compound & symmetry & case & theory & remark & result \\
\hline
GeSiO$_{4}$ & Pmmm, no. 47 & - & SCAN+rVV10 & - & harmonic average of the effective mass of holes over crystal directions 1.294 m_0 \\
Al$_{4}$GaInP$_{2}$Sb$_{4}$ & Cm, no. 8 & - & DFT-PBEsol & - & harmonic average of the effective mass of holes over crystal directions 0.159 m_0; isotropic shear modulus μ (Hill approximation) 31.97 GPa; Hill Young's modulus E$_{H}$ 81.33 GPa; frequency of the highest optical mode at Γ in the computed cell 423.3 cm-1; ΔH$_{mix}$ relative to GaAl$_{2}$PSb$_{2}$ (Imm2) and InAl$_{2}$PSb$_{2}$ (Imm2) 0.758 meV per atom; Voigt-Reuss-Hill Poisson ratio ν$_{VRH}$ 0.272 \\
Al$_{2}$AsSb & Fdd2, no. 43 & - & DFT (r2SCAN) & - & harmonic average of the effective mass of holes over crystal directions 0.271 m_0 \\
MgBa$_{2}$As$_{2}$ & Cmc2$_{1}$, no. 36 & - & SCAN+rVV10 & - & harmonic average of the effective mass of holes over crystal directions 0.445 m_0 \\
HgSe & Pnma & sheet, 3 layers & rVV10 & - & harmonic average of the effective mass of holes over crystal directions 0.114 m_0 \\
Al$_{4}$InN$_{5}$ & I-4, no. 82 & - & DFT (r2SCAN) & doubtful & harmonic average of the effective mass of holes over crystal directions 0.650 m_0 \\
InGa4AlSb6 & Cm & - & MS0 & - & harmonic average of the effective mass of holes over crystal directions 0.065 m_0 \\
MgTl$_2$SiTe$_4$ & I-42m, #121 & - & TASK & - & harmonic average of the effective mass of holes over crystal directions 0.624 m_0 \\
AuCuF6 & P21/c & - & hybrid DFT (HSE06) & doubtful & harmonic average of the effective mass of holes over crystal directions 0.239 m_0 \\
InAl2Ga3Se5S & Cm & - & mBJ & - & harmonic average of the effective mass of holes over crystal directions 0.499 m_0 \\
CaO$_{3}$ & Aea2, no. 41 & - & DFT-PBEsol & - & harmonic average of the effective mass of holes over crystal directions 1.943 m_0; isotropic shear modulus μ (Hill approximation) 26.70 GPa; Hill Young's modulus E$_{H}$ 71.91 GPa; Voigt-Reuss-Hill Poisson ratio ν$_{VRH}$ 0.347; longitudinal sound speed in the polycrystalline material 6.101 km/s \\
Sc8Se6Te3S3 & P2/m & - & r2SCAN+D3(BJ) & - & harmonic average of the effective mass of holes over crystal directions 0.367 m_0; ΔH$_{mix}$ relative to Sc$_{4}$Se$_{3}$Te$_{3}$ (R-3m) and Sc$_{4}$Se$_{3}$S$_{3}$ (R-3m) 21.45 meV per atom \\
BaRa3F8 & Pm-3m & - & DFT-PBEsol & - & harmonic average of the effective mass of holes over crystal directions 3.108 m_0; isotropic shear modulus μ (Hill approximation) 23.40 GPa; Hill Young's modulus E$_{H}$ 61.84 GPa; frequency of the highest optical mode at Γ in the computed cell 307.2 cm-1; ΔH$_{mix}$ relative to RaF$_{2}$ (Fm-3m) and BaF$_{2}$ (Fm-3m) 2.252 meV per atom; Voigt-Reuss-Hill Poisson ratio ν$_{VRH}$ 0.321 \\
SnGeS$_{2}$Se$_{2}$ & P2$_{1}$/m, no. 11 & two-dimensional (2D) nanosheet, N = 4 layers & rVV10 & doubtful: the gap is so narrow that the bands may be inverted & harmonic average of the effective mass of holes over crystal directions 0.479 m_0 \\
V$_{3}$PO$_{7}$ & R3m, no. 160 & - & r2SCAN+D3(BJ)-ATM & doubtful & harmonic average of the effective mass of holes over crystal directions 4.034 m_0 \\
C2 Mn1 O6 & #148 & - & r2SCAN+rVV10 & - & harmonic average of the effective mass of holes over crystal directions 1.769 m_0; highest spin moment of any atom 2.692 μB \\
Bi$_{3}$Ca$_{8}$AsO$_{2}$ & Amm2, no. 38 & - & SCAN & - & harmonic average of the effective mass of holes over crystal directions 0.234 m_0 \\
Rb2CuAuCl2Br4 & I4/mmm & - & DFT-PBEsol & - & harmonic average of the effective mass of holes over crystal directions 0.241 m_0 \\
NiCO$_{5}$ & P1, no. 1 & two-dimensional (2D) nanosheet, 1-layer-thick film & r2SCAN+rVV10 & doubtful: the run may have ended in a false, metastable or unconverged electronic or spin state & harmonic average of the effective mass of holes over crystal directions 1.849 m_0; highest spin moment of any atom 1.463 μB \\
Ga$_{2}$AlSi$_{3}$P$_{3}$ & Cm, no. 8 & - & DFT-PBEsol & - & harmonic average of the effective mass of holes over crystal directions 0.285 m_0; isotropic shear modulus μ (Hill approximation) 53.19 GPa; Hill Young's modulus E$_{H}$ 132.5 GPa; frequency of the highest optical mode at Γ in the computed cell 498.5 cm-1; ΔH$_{mix}$ relative to AlSiP (R3m) and GaSiP (R3m) 1.479 meV per atom; Voigt-Reuss-Hill Poisson ratio ν$_{VRH}$ 0.246 \\
Ba3CaS4 & Cmmm & - & WC & - & harmonic average of the effective mass of holes over crystal directions 0.541 m_0 \\
Zn$_{3}$MgC$_{4}$N$_{8}$ & C2, no. 5 & - & DFT-PBEsol & doubtful & harmonic average of the effective mass of holes over crystal directions 1.494 m_0 \\
Tl$_{2}$BeSiTe$_{4}$ & I-42m, no. 121 & - & DFT (r2SCAN) & - & harmonic average of the effective mass of holes over crystal directions 0.537 m_0 \\
MoTe$_{2}$ (molybdenum ditelluride) & P-6m2, no. 187 & - & r2SCAN+rVV10 & - & harmonic average of the effective mass of holes over crystal directions 0.854 m_0 \\